First-principles data

Crystal; Symmetry; Case; Theory; Result
Mn6GaGe; P-6m2; -; r²SCAN+rVV10; "density of states within about 0.2 eV of the Fermi level 0.743 states/eV per atom; spin polarisation near the Fermi level -37.89 %; largest spin moment on one atom 3.518 μB"
A-type cerium(III) oxide; -; under biaxial strain of -4.5% in the (11-20) plane, other dimensions fixed; SevenNet-l3i5 (machine-learned potential); "energy relative to the unstrained cell 54.54 meV/atom; mean in-plane stress, positive in tension -13.85 GPa"
Nb5Ir7 intermetallic; Pmm2; uniaxial [010] strain of +2.4%, laterally clamped; PBEsol; calculated band gap 0.00 eV
chalcopyrite-type CuPN2; -; +1.6% (100) biaxial strain; GW (G₀W₀@HSE06); calculated band gap 3.40 eV
GaAlPAs; Pmm2; at 1.5 GPa; evGW0@r²SCAN; calculated band gap 1.92 eV
gold aluminum titanium oxide AuAlTi2O6; P4/mmm; -; MACE-MPA-0 (machine-learned potential); lowest optical phonon at the zone centre (negative if imaginary) -337.3 cm⁻¹
AsOFCl2; P21/c; -; r²SCAN+D3(BJ); volume 22.3 Å³ per atom
MgZnSe2; P3m1; -; vdW-DF-C09; hole mass (harmonic mean over directions) 0.414 m_e
Ca8Zn6CdIn intermetallic; Cmmm; -; r2SCAN; volume 25.4 Å³ per atom
Y3Sc2SiTe5; C2/m; -; PBEsol; density of states within about 0.4 eV of the Fermi level 0.290 states/eV per atom
NaLiB2C2; P-6m2; uniaxial [0001] strain of +3%, laterally clamped; r2SCAN; "energy relative to the unstrained cell 4.840 meV/atom; uniaxial stress, positive in tension 6.148 GPa"
ErZrCo2 intermetallic; P4/mmm; -; PBEsol+SOC; "density of states within about 0.2 eV of the Fermi level 2.010 states/eV per atom; largest spin moment on one atom 2.397 μB; largest orbital moment on one atom, in size 3.100 μB"